crystal	space group	theory	remark	heat of formation [eV per atom]
Li2In2TeSe3	C2, monoclinic	DFT-HSE06	-	-0.9
Hf-Pt-Ni-In compound HfPtNiIn	F-43m, cubic	SOGGA	-	-0.7
Li2Ga2S3Se	R3m, rhombohedral	BEEF-vdW	-	-0.5
Ti-Ir-Ga compound TiIr2Ga	Fm-3m, cubic	PET-OMat-S (machine-learned potential)	-	-0.7
Ta2CSn	R-3m, rhombohedral	DFT-PBEsol	-	-0.4
magnesium yttrium nickel silicide (MgYNi2Si2)	P-3m1, trigonal	DFT-HSE06	doubtful: it includes the strain energy of another functional's geometry	-0.7
scandium aluminum tantalum oxide (ScAlTa2O8)	Imm2, orthorhombic	DFT-r2SCAN	-	-3.3
potassium zirconium oxide (KZrO3)	C2/m, monoclinic	MACE-MPA-0 (machine-learned potential)	-	-2.6